Relaxed structures from a DFT study of Mn substituting for Ni at the coincidence interface of NiAl(110) with N-terminated wurtzite AlN(000-1)

They can include metastable forms and reference structures, such as a clean host or a free molecule. Learned potentials proposed many of the starting structures, and made any amorphous part.

A periodic cell (Al98MnN44Ni53, net moment 4.3 μB), relaxed in r2SCAN with the first 38 atoms held:
196
Lattice="0 8.0993 0 -11.4542 0 0 0.2327 -0.3445 24.4566" pbc="T T T"
N -10.831 3.317 20.547
N -6.683 7.758 20.545
N -9.78 0.406 20.621
N -1.451 1.138 20.65
N -4.585 1.871 20.622
N -7.696 2.583 20.568
N -2.509 4.079 20.589
N -5.62 4.825 20.615
N -8.712 5.543 20.612
N -0.382 6.274 20.596
N -3.549 7.023 20.559
Al -2.155 5.847 21.09
Al -3.206 0.655 21.216
Al -6.334 1.389 21.159
Al -9.443 2.183 21.192
Al -1.115 2.923 21.241
Al -10.458 5.036 21.162
Al -5.301 6.611 21.161
Al -0.059 -0.08 21.291
Al -4.247 3.633 21.283
Al -7.349 4.309 21.256
Al -8.4 7.311 21.261
Ni -6.362 7.704 23.45
Ni -9.267 3.592 23.529
Ni -3.523 7.71 23.565
Al -10.706 1.596 23.739
Al -7.821 1.606 23.709
Al -4.938 1.633 23.685
Al -2.098 1.623 23.724
Ni -6.432 3.643 23.675
Ni -0.684 3.629 23.657
Ni -3.584 3.658 23.727
Al -7.819 5.661 23.746
Ni -9.199 7.661 23.707
Ni -0.631 7.693 23.741
Al -10.674 5.668 23.791
Al -4.978 5.652 23.759
Al -2.094 5.662 23.805
Al -10.907 3.974 1.22
Al -8.071 3.974 1.224
Al -8.018 8.031 1.222
Al -5.206 8.044 1.181
Al -2.357 8.038 1.234
Ni -9.474 1.929 1.267
Ni -6.617 1.978 1.264
Ni -3.778 1.98 1.294
Ni -0.91 1.95 1.295
Al -5.208 3.988 1.262
Al -2.333 3.988 1.252
Ni -9.457 6.005 1.325
Ni -6.631 5.994 1.33
Ni -3.792 6.017 1.296
Ni -0.887 6.01 1.3
Al -10.905 8.027 1.268
Al -10.93 1.959 3.275
Al -8.049 1.959 3.27
Al -5.183 1.962 3.277
Al -2.339 1.962 3.289
Ni -9.492 3.983 3.252
Ni -6.619 3.99 3.298
Ni -3.76 3.988 3.306
Ni -0.904 3.98 3.265
Al -10.925 6.008 3.312
Al -8.051 6.012 3.324
Al -5.186 6.015 3.315
Al -2.335 6.011 3.303
Ni -9.48 8.034 3.289
Ni -6.606 8.04 3.251
Ni -3.77 8.04 3.257
Ni -0.916 8.034 3.282
Ni -9.511 1.959 5.244
Ni -6.586 1.963 5.246
Al -10.937 -0.059 5.301
Al -8.038 -0.069 5.289
Al -5.174 -0.066 5.309
Al -2.343 -0.059 5.324
Ni -3.747 1.97 5.311
Ni -0.929 1.967 5.296
Al -10.939 3.995 5.301
Al -8.063 3.992 5.282
Al -5.176 3.989 5.327
Al -2.33 3.994 5.335
Ni -9.509 6.024 5.34
Ni -6.597 5.992 5.337
Ni -3.746 6.009 5.337
Ni -0.92 6.03 5.339
Al -8.041 1.965 7.184
Ni -9.503 -0.065 7.294
Ni -6.591 -0.08 7.318
Ni -0.896 -0.045 7.338
Al -10.952 1.978 7.287
Al -5.188 1.972 7.321
Ni -9.472 3.991 7.284
Ni -6.637 4.004 7.318
Al -8.062 6.023 7.326
Ni -3.747 -0.044 7.381
Al -2.338 1.964 7.395
Ni -3.769 3.992 7.394
Ni -0.932 3.99 7.361
Al -10.926 5.993 7.376
Al -5.177 6.022 7.377
Al -2.323 6.015 7.403
Ni -9.429 1.949 9.117
Ni -6.726 2.047 9.203
Al -8.041 0.048 9.265
Mn -10.881 3.922 9.341
Al -10.823 -0.068 9.355
Al -2.253 -0.078 9.378
Al -5.246 -0.03 9.376
Ni -0.82 1.866 9.433
Al -2.358 3.943 9.408
Al -8.152 3.994 9.375
Al -5.293 4.039 9.366
Ni -9.45 6.066 9.421
Ni -6.7 6.104 9.394
Ni -3.881 1.96 9.453
Ni -3.746 6.034 9.478
Ni -0.825 5.981 9.486
Ni -3.674 -0.051 11.215
Al -10.345 2.102 11.246
Ni -0.649 -0.096 11.295
Al -5.732 1.953 11.294
Ni -0.904 3.66 11.26
Ni -3.971 3.844 11.312
Ni -6.801 4.349 11.283
Al -8.078 6.464 11.316
Al -10.77 5.523 11.356
Al -2.256 5.904 11.423
Al -5.193 6.126 11.362
Al -2.427 1.906 11.493
N -9.545 2.145 12.999
N -8.357 7.245 13.039
N -3.158 0.762 13.112
N -6.26 1.454 13.064
N -0.093 -0.048 13.197
N -1.182 2.902 13.183
N -7.373 4.375 13.185
N -10.506 5.183 13.209
N -5.273 6.573 13.211
N -4.225 3.656 13.279
N -2.167 5.878 13.308
Al -9.783 0.364 13.625
Al -7.742 2.609 13.58
Al -10.87 3.385 13.696
Al -6.638 7.793 13.663
Al -1.399 1.13 13.807
Al -4.55 1.911 13.786
Al -2.509 4.113 13.794
Al -5.63 4.796 13.774
Al -8.733 5.53 13.783
Al -0.432 6.344 13.824
Al -3.533 7.088 13.753
N -7.715 2.586 15.54
N -9.768 0.379 15.557
N -10.822 3.341 15.605
N -6.669 7.771 15.579
N -1.448 1.134 15.675
N -4.572 1.863 15.66
N -2.488 4.084 15.693
N -5.622 4.811 15.666
N -8.738 5.545 15.652
N -0.406 6.291 15.702
N -3.541 7.053 15.657
Al -0.049 -0.046 16.231
Al -6.338 1.421 16.183
Al -9.441 2.135 16.164
Al -1.111 2.899 16.232
Al -4.242 3.632 16.234
Al -7.366 4.336 16.196
Al -10.481 5.093 16.229
Al -2.163 5.849 16.239
Al -5.296 6.58 16.198
Al -8.404 7.312 16.196
Al -3.196 0.695 16.259
N -0.068 -0.02 18.128
N -3.199 0.721 18.144
N -6.33 1.443 18.087
N -9.447 2.162 18.072
N -1.119 2.911 18.12
N -4.253 3.651 18.127
N -7.369 4.372 18.101
N -10.478 5.114 18.122
N -2.161 5.868 18.138
N -5.299 6.599 18.098
N -8.419 7.33 18.093
Al -9.781 0.42 18.715
Al -1.448 1.162 18.738
Al -4.589 1.901 18.71
Al -7.709 2.62 18.672
Al -10.825 3.349 18.668
Al -2.506 4.095 18.694
Al -5.629 4.837 18.702
Al -8.728 5.57 18.7
Al -0.397 6.314 18.691
Al -3.554 7.055 18.671
Al -6.678 7.784 18.659

A periodic cell (Al98MnN44Ni53, net moment 3.5 μB), relaxed in r2SCAN with the first 38 atoms held:
196
Lattice="0 8.0993 0 -11.4542 0 0 0.2327 -0.3445 24.4566" pbc="T T T"
N -10.831 3.317 20.547
N -6.683 7.758 20.545
N -9.78 0.406 20.621
N -1.451 1.138 20.65
N -4.585 1.871 20.622
N -7.696 2.583 20.568
N -2.509 4.079 20.589
N -5.62 4.825 20.615
N -8.712 5.543 20.612
N -0.382 6.274 20.596
N -3.549 7.023 20.559
Al -2.155 5.847 21.09
Al -3.206 0.655 21.216
Al -6.334 1.389 21.159
Al -9.443 2.183 21.192
Al -1.115 2.923 21.241
Al -10.458 5.036 21.162
Al -5.301 6.611 21.161
Al -0.059 -0.08 21.291
Al -4.247 3.633 21.283
Al -7.349 4.309 21.256
Al -8.4 7.311 21.261
Ni -6.362 7.704 23.45
Ni -9.267 3.592 23.529
Ni -3.523 7.71 23.565
Al -10.706 1.596 23.739
Al -7.821 1.606 23.709
Al -4.938 1.633 23.685
Al -2.098 1.623 23.724
Ni -6.432 3.643 23.675
Ni -0.684 3.629 23.657
Ni -3.584 3.658 23.727
Al -7.819 5.661 23.746
Ni -9.199 7.661 23.707
Ni -0.631 7.693 23.741
Al -10.674 5.668 23.791
Al -4.978 5.652 23.759
Al -2.094 5.662 23.805
Al -10.911 3.971 1.222
Al -8.071 3.972 1.224
Al -8.017 8.03 1.219
Al -5.206 8.042 1.18
Al -2.361 8.037 1.231
Ni -9.475 1.929 1.264
Ni -0.916 1.948 1.296
Ni -6.614 1.977 1.268
Ni -3.78 1.979 1.299
Al -5.207 3.985 1.266
Al -2.336 3.985 1.256
Ni -9.457 6.004 1.321
Ni -6.631 5.991 1.329
Ni -3.794 6.014 1.294
Ni -0.89 6.008 1.297
Al -10.907 8.026 1.264
Ni -9.495 3.974 3.249
Ni -6.603 8.033 3.246
Al -10.936 1.955 3.27
Al -8.05 1.953 3.269
Al -5.179 1.956 3.288
Al -2.348 1.956 3.3
Ni -6.619 3.984 3.305
Ni -3.759 3.985 3.319
Ni -0.914 3.973 3.274
Al -10.927 5.999 3.303
Al -8.059 6.004 3.318
Al -5.189 6.006 3.315
Al -2.334 6.004 3.303
Ni -9.481 8.031 3.277
Ni -3.773 8.027 3.253
Ni -0.925 8.028 3.269
Ni -9.518 1.943 5.237
Ni -6.593 1.951 5.248
Al -10.939 -0.07 5.277
Al -5.175 -0.075 5.311
Al -2.35 -0.068 5.322
Ni -0.931 1.953 5.295
Al -10.944 3.981 5.3
Al -8.081 3.978 5.285
Al -5.182 3.975 5.342
Ni -9.524 6.009 5.336
Ni -6.617 5.975 5.324
Ni -3.743 5.991 5.324
Ni -0.905 6.019 5.333
Al -8.045 8.017 5.277
Ni -3.749 1.965 5.351
Al -2.319 3.98 5.366
Al -8.055 1.947 7.173
Ni -9.527 -0.084 7.27
Ni -6.617 -0.091 7.3
Ni -0.868 -0.05 7.304
Al -10.95 1.98 7.278
Al -5.206 1.964 7.333
Ni -9.499 3.97 7.289
Ni -6.685 3.985 7.323
Al -8.081 6.009 7.322
Al -5.222 6.006 7.332
Ni -3.753 -0.08 7.418
Al -2.339 1.955 7.398
Ni -3.77 4.003 7.446
Ni -0.878 3.965 7.422
Al -10.916 5.957 7.405
Al -2.281 6.002 7.359
Ni -9.451 1.93 9.083
Al -8.077 0.045 9.24
Ni -6.781 2.05 9.218
Al -10.827 -0.072 9.357
Al -5.323 0.006 9.385
Al -2.175 -0.029 9.352
Ni -0.752 1.906 9.406
Ni -10.803 3.931 9.425
Al -2.292 3.881 9.424
Al -8.256 3.986 9.406
Al -5.361 3.998 9.371
Ni -9.446 6.1 9.428
Ni -6.708 6.093 9.388
Ni -3.914 1.955 9.464
Ni -0.833 5.95 9.48
Mn -3.749 6.029 9.466
Ni -3.651 -0.132 11.135
Al -10.301 2.188 11.209
Ni -0.655 -0.054 11.291
Al -5.757 1.996 11.301
Ni -0.9 3.558 11.305
Ni -3.973 3.89 11.287
Ni -6.858 4.38 11.286
Al -10.743 5.39 11.304
Al -8.102 6.515 11.316
Al -5.238 6.139 11.411
Al -2.491 1.863 11.475
Al -2.204 5.888 11.454
N -9.532 2.16 12.984
N -8.356 7.262 13.046
N -3.16 0.768 13.096
N -6.256 1.462 13.065
N -0.093 -0.043 13.191
N -1.17 2.919 13.21
N -7.361 4.377 13.196
N -10.489 5.174 13.181
N -5.279 6.577 13.244
N -4.218 3.66 13.271
N -2.154 5.881 13.324
Al -9.786 0.381 13.611
Al -7.737 2.614 13.586
Al -10.858 3.385 13.704
Al -3.528 7.096 13.749
Al -6.639 7.804 13.677
Al -1.396 1.139 13.796
Al -4.546 1.916 13.786
Al -2.504 4.115 13.804
Al -5.623 4.794 13.79
Al -8.726 5.537 13.777
Al -0.409 6.344 13.81
N -9.766 0.388 15.55
N -7.711 2.591 15.544
N -10.813 3.345 15.61
N -8.735 5.551 15.647
N -6.668 7.779 15.588
N -1.446 1.137 15.669
N -4.569 1.867 15.66
N -2.487 4.087 15.7
N -5.617 4.811 15.676
N -0.394 6.292 15.693
N -3.535 7.059 15.655
Al -0.046 -0.043 16.223
Al -6.333 1.427 16.188
Al -9.436 2.138 16.168
Al -1.107 2.9 16.23
Al -4.237 3.634 16.242
Al -7.365 4.341 16.198
Al -10.474 5.096 16.231
Al -2.155 5.854 16.233
Al -5.291 6.585 16.196
Al -8.404 7.319 16.194
Al -3.19 0.699 16.258
N -0.066 -0.019 18.124
N -3.196 0.723 18.144
N -6.327 1.446 18.09
N -9.444 2.164 18.074
N -1.116 2.912 18.119
N -4.251 3.652 18.132
N -7.369 4.375 18.102
N -10.475 5.116 18.123
N -2.157 5.87 18.135
N -5.297 6.601 18.098
N -8.419 7.333 18.092
Al -9.78 0.422 18.715
Al -1.445 1.163 18.736
Al -4.586 1.902 18.712
Al -7.707 2.622 18.673
Al -10.823 3.35 18.668
Al -2.502 4.097 18.692
Al -5.628 4.839 18.702
Al -8.727 5.573 18.701
Al -0.395 6.316 18.69
Al -3.55 7.057 18.67
Al -6.676 7.786 18.658

A periodic cell (Al98MnN44Ni53, net moment 3.8 μB), relaxed in r2SCAN with the first 38 atoms held:
196
Lattice="0 8.0993 0 -11.4542 0 0 0.2327 -0.3445 24.4566" pbc="T T T"
N -10.831 3.317 20.547
N -6.683 7.758 20.545
N -9.78 0.406 20.621
N -1.451 1.138 20.65
N -4.585 1.871 20.622
N -7.696 2.583 20.568
N -2.509 4.079 20.589
N -5.62 4.825 20.615
N -8.712 5.543 20.612
N -0.382 6.274 20.596
N -3.549 7.023 20.559
Al -2.155 5.847 21.09
Al -3.206 0.655 21.216
Al -6.334 1.389 21.159
Al -9.443 2.183 21.192
Al -1.115 2.923 21.241
Al -10.458 5.036 21.162
Al -5.301 6.611 21.161
Al -0.059 -0.08 21.291
Al -4.247 3.633 21.283
Al -7.349 4.309 21.256
Al -8.4 7.311 21.261
Ni -6.362 7.704 23.45
Ni -9.267 3.592 23.529
Ni -3.523 7.71 23.565
Al -10.706 1.596 23.739
Al -7.821 1.606 23.709
Al -4.938 1.633 23.685
Al -2.098 1.623 23.724
Ni -6.432 3.643 23.675
Ni -0.684 3.629 23.657
Ni -3.584 3.658 23.727
Al -7.819 5.661 23.746
Ni -9.199 7.661 23.707
Ni -0.631 7.693 23.741
Al -10.674 5.668 23.791
Al -4.978 5.652 23.759
Al -2.094 5.662 23.805
Al -10.909 3.97 1.223
Al -8.071 3.97 1.224
Al -8.017 8.025 1.22
Al -5.204 8.038 1.18
Al -2.355 8.034 1.233
Ni -9.474 1.925 1.262
Ni -0.91 1.947 1.289
Ni -6.615 1.973 1.263
Ni -3.777 1.977 1.291
Al -5.206 3.984 1.265
Al -2.331 3.984 1.256
Ni -9.457 6.001 1.327
Ni -6.629 5.988 1.332
Ni -3.789 6.012 1.301
Ni -0.888 6.007 1.303
Al -10.905 8.022 1.267
Ni -6.604 8.022 3.245
Al -10.93 1.948 3.269
Al -8.047 1.945 3.264
Al -5.182 1.949 3.273
Al -2.338 1.949 3.285
Ni -9.492 3.97 3.252
Ni -6.62 3.979 3.302
Ni -3.752 3.975 3.315
Ni -0.906 3.967 3.278
Al -10.927 5.992 3.315
Al -8.055 5.997 3.326
Al -5.181 5.999 3.318
Al -2.327 5.997 3.314
Ni -9.481 8.02 3.284
Ni -3.764 8.025 3.255
Ni -0.916 8.022 3.277
Ni -9.501 1.932 5.228
Ni -6.587 1.939 5.239
Ni -3.749 1.949 5.301
Ni -0.928 1.939 5.282
Al -10.938 3.971 5.309
Al -8.07 3.97 5.288
Al -5.18 3.967 5.33
Ni -9.522 6 5.35
Ni -6.599 5.968 5.333
Ni -3.736 5.978 5.345
Al -10.938 8.014 5.293
Al -8.038 8.005 5.284
Al -5.169 8.01 5.302
Al -2.337 8.013 5.325
Al -2.314 3.971 5.361
Ni -0.905 5.999 5.373
Al -8.038 1.936 7.177
Al -10.921 1.963 7.237
Al -5.193 1.95 7.314
Ni -9.478 3.958 7.294
Ni -6.652 3.979 7.324
Al -8.057 5.996 7.316
Ni -9.517 7.995 7.284
Ni -6.585 7.994 7.301
Ni -3.742 -0.074 7.374
Ni -0.875 -0.065 7.354
Al -2.356 1.943 7.359
Ni -0.909 3.937 7.445
Ni -3.782 3.972 7.394
Al -10.915 5.928 7.425
Al -5.181 5.999 7.368
Al -2.312 5.985 7.413
Ni -9.447 1.884 9.086
Al -8.028 0.033 9.24
Ni -6.732 2.041 9.206
Al -5.256 -0.03 9.366
Ni -3.863 1.963 9.441
Ni -10.77 3.916 9.425
Al -8.222 3.952 9.396
Al -5.317 4.023 9.366
Al -2.412 3.996 9.428
Ni -9.381 6.077 9.411
Ni -6.694 6.08 9.383
Al -10.784 7.949 9.392
Al -2.262 7.966 9.367
Mn -0.761 1.951 9.5
Ni -0.798 5.915 9.511
Ni -3.795 6.027 9.476
Ni -3.693 -0.051 11.19
Al -10.201 2.237 11.223
Ni -0.703 0.03 11.261
Al -5.742 1.934 11.295
Ni -0.924 3.603 11.284
Ni -4.02 3.862 11.324
Ni -6.826 4.357 11.279
Al -10.704 5.399 11.286
Al -8.07 6.494 11.316
Al -2.262 5.947 11.407
Al -5.21 6.149 11.372
Al -2.534 1.927 11.557
N -9.525 2.169 13.002
N -8.36 7.258 13.039
N -3.174 0.778 13.127
N -6.266 1.461 13.075
N -0.102 -0.038 13.177
N -1.192 2.92 13.197
N -7.37 4.382 13.191
N -10.503 5.173 13.169
N -5.28 6.58 13.223
N -4.227 3.664 13.29
N -2.167 5.89 13.288
Al -9.792 0.378 13.606
Al -7.732 2.621 13.598
Al -10.875 3.387 13.702
Al -3.538 7.098 13.749
Al -6.644 7.801 13.673
Al -1.397 1.136 13.804
Al -4.565 1.922 13.804
Al -2.514 4.132 13.801
Al -5.632 4.806 13.78
Al -8.736 5.536 13.772
Al -0.424 6.349 13.791
N -9.771 0.389 15.545
N -7.714 2.594 15.55
N -10.823 3.347 15.605
N -8.744 5.552 15.643
N -6.671 7.778 15.586
N -1.449 1.14 15.673
N -4.576 1.871 15.672
N -2.491 4.095 15.697
N -5.625 4.817 15.671
N -0.403 6.294 15.679
N -3.539 7.059 15.654
Al -0.05 -0.043 16.221
Al -6.34 1.427 16.194
Al -9.442 2.14 16.165
Al -1.114 2.904 16.231
Al -4.244 3.641 16.24
Al -7.37 4.346 16.198
Al -10.483 5.099 16.227
Al -2.159 5.858 16.236
Al -5.296 6.587 16.198
Al -8.409 7.319 16.191
Al -3.195 0.7 16.259
N -0.068 -0.019 18.122
N -3.199 0.724 18.144
N -6.331 1.447 18.093
N -9.448 2.165 18.072
N -1.12 2.914 18.119
N -4.254 3.656 18.131
N -7.372 4.377 18.102
N -10.479 5.118 18.119
N -2.159 5.872 18.136
N -5.299 6.603 18.099
N -8.422 7.334 18.09
Al -9.783 0.423 18.715
Al -1.447 1.164 18.736
Al -4.589 1.904 18.711
Al -7.711 2.624 18.673
Al -10.826 3.352 18.668
Al -2.506 4.099 18.694
Al -5.631 4.841 18.703
Al -8.73 5.574 18.701
Al -0.397 6.317 18.692
Al -3.553 7.058 18.671
Al -6.68 7.787 18.659

A periodic cell (Al98MnN44Ni53, net moment 3.8 μB), relaxed in r2SCAN with the first 38 atoms held:
196
Lattice="0 8.0993 0 -11.4542 0 0 0.2327 -0.3445 24.4566" pbc="T T T"
N -10.831 3.317 20.547
N -6.683 7.758 20.545
N -9.78 0.406 20.621
N -1.451 1.138 20.65
N -4.585 1.871 20.622
N -7.696 2.583 20.568
N -2.509 4.079 20.589
N -5.62 4.825 20.615
N -8.712 5.543 20.612
N -0.382 6.274 20.596
N -3.549 7.023 20.559
Al -2.155 5.847 21.09
Al -3.206 0.655 21.216
Al -6.334 1.389 21.159
Al -9.443 2.183 21.192
Al -1.115 2.923 21.241
Al -10.458 5.036 21.162
Al -5.301 6.611 21.161
Al -0.059 -0.08 21.291
Al -4.247 3.633 21.283
Al -7.349 4.309 21.256
Al -8.4 7.311 21.261
Ni -6.362 7.704 23.45
Ni -9.267 3.592 23.529
Ni -3.523 7.71 23.565
Al -10.706 1.596 23.739
Al -7.821 1.606 23.709
Al -4.938 1.633 23.685
Al -2.098 1.623 23.724
Ni -6.432 3.643 23.675
Ni -0.684 3.629 23.657
Ni -3.584 3.658 23.727
Al -7.819 5.661 23.746
Ni -9.199 7.661 23.707
Ni -0.631 7.693 23.741
Al -10.674 5.668 23.791
Al -4.978 5.652 23.759
Al -2.094 5.662 23.805
Al -10.909 3.977 1.224
Al -8.072 3.977 1.224
Al -8.019 8.035 1.221
Al -5.203 8.048 1.179
Al -2.355 8.043 1.234
Ni -9.476 1.934 1.268
Ni -6.616 1.982 1.267
Ni -3.774 1.984 1.3
Ni -0.911 1.955 1.298
Al -5.206 3.99 1.264
Al -2.331 3.991 1.256
Ni -9.457 6.009 1.32
Ni -6.629 5.997 1.327
Ni -3.791 6.02 1.294
Ni -0.887 6.013 1.295
Al -10.906 8.032 1.268
Ni -6.602 8.05 3.241
Al -10.934 1.969 3.281
Al -8.053 1.967 3.273
Al -5.176 1.97 3.279
Al -2.335 1.97 3.302
Ni -9.492 3.991 3.254
Ni -6.619 3.993 3.299
Ni -3.755 3.995 3.314
Ni -0.906 3.991 3.277
Al -10.924 6.015 3.305
Al -8.048 6.02 3.315
Al -5.188 6.021 3.311
Al -2.333 6.018 3.301
Ni -9.483 8.044 3.288
Ni -3.765 8.045 3.256
Ni -0.917 8.042 3.28
Ni -6.581 1.973 5.24
Al -8.032 -0.058 5.279
Al -5.174 -0.056 5.305
Al -10.938 -0.047 5.296
Al -2.343 -0.048 5.327
Ni -9.517 1.967 5.253
Ni -3.746 1.985 5.324
Ni -0.927 1.976 5.33
Al -10.939 4.002 5.307
Al -8.067 3.999 5.287
Al -5.183 3.998 5.332
Ni -9.496 6.033 5.322
Ni -6.601 6 5.331
Ni -3.752 6.014 5.323
Ni -0.915 6.038 5.325
Al -2.317 4.002 5.361
Al -8.028 1.974 7.169
Ni -6.592 -0.072 7.31
Ni -9.494 -0.045 7.274
Al -10.956 2.016 7.316
Al -5.201 1.986 7.329
Ni -9.478 3.983 7.285
Ni -6.658 4.024 7.334
Al -10.873 5.996 7.327
Al -8.065 6.035 7.326
Ni -0.881 -0.052 7.352
Ni -3.76 -0.019 7.378
Al -2.332 1.979 7.404
Ni -3.786 3.999 7.39
Ni -0.906 4.029 7.444
Al -5.183 6.034 7.371
Al -2.351 6.032 7.362
Ni -9.398 1.955 9.082
Ni -6.751 2.082 9.213
Al -8.034 0.065 9.258
Al -10.793 0.018 9.356
Al -5.255 -0.024 9.379
Al -2.261 -0.014 9.368
Ni -0.783 1.932 9.45
Al -2.422 3.902 9.416
Ni -10.767 3.956 9.425
Al -8.231 4.03 9.402
Al -5.309 4.05 9.37
Ni -9.463 6.148 9.439
Ni -6.703 6.106 9.392
Ni -3.914 1.961 9.469
Mn -0.773 5.919 9.476
Ni -3.729 6.046 9.473
Ni -3.665 -0.062 11.215
Al -10.296 2.245 11.187
Ni -0.942 3.691 11.243
Al -5.751 1.949 11.295
Ni -4.005 3.833 11.326
Ni -6.821 4.357 11.28
Al -8.066 6.498 11.317
Ni -0.669 7.881 11.251
Al -10.681 5.39 11.363
Al -5.197 6.132 11.364
Al -2.424 1.908 11.5
Al -2.288 5.883 11.468
N -9.549 2.157 12.97
N -8.359 7.249 13.042
N -3.162 0.756 13.112
N -6.267 1.452 13.067
N -0.102 -0.059 13.173
N -1.188 2.888 13.159
N -7.368 4.373 13.189
N -10.491 5.154 13.22
N -5.279 6.572 13.217
N -4.228 3.653 13.288
N -2.177 5.869 13.339
Al -9.796 0.371 13.595
Al -7.745 2.61 13.58
Al -10.877 3.365 13.705
Al -6.641 7.793 13.671
Al -1.399 1.113 13.8
Al -4.554 1.906 13.786
Al -2.51 4.1 13.802
Al -5.63 4.795 13.78
Al -8.725 5.528 13.786
Al -0.425 6.334 13.806
Al -3.54 7.087 13.764
N -9.772 0.381 15.54
N -7.719 2.585 15.54
N -10.827 3.332 15.607
N -6.671 7.77 15.584
N -1.45 1.128 15.669
N -4.575 1.86 15.661
N -2.487 4.074 15.698
N -5.624 4.808 15.671
N -8.738 5.543 15.654
N -0.402 6.285 15.691
N -3.545 7.051 15.665
Al -0.049 -0.052 16.222
Al -6.34 1.42 16.185
Al -9.443 2.13 16.164
Al -1.113 2.889 16.238
Al -4.243 3.628 16.236
Al -7.368 4.334 16.198
Al -10.482 5.088 16.225
Al -2.161 5.845 16.232
Al -5.299 6.578 16.203
Al -8.409 7.313 16.191
Al -3.197 0.693 16.259
N -0.068 -0.023 18.123
N -3.199 0.72 18.145
N -6.331 1.442 18.088
N -9.448 2.159 18.072
N -1.12 2.907 18.123
N -4.254 3.649 18.128
N -7.371 4.37 18.102
N -10.479 5.111 18.119
N -2.16 5.865 18.135
N -5.301 6.597 18.102
N -8.422 7.33 18.091
Al -9.783 0.418 18.715
Al -1.447 1.158 18.738
Al -4.59 1.899 18.711
Al -7.711 2.618 18.672
Al -10.825 3.347 18.668
Al -2.506 4.093 18.693
Al -5.63 4.835 18.703
Al -8.73 5.569 18.699
Al -0.398 6.311 18.689
Al -3.553 7.053 18.67
Al -6.68 7.783 18.659
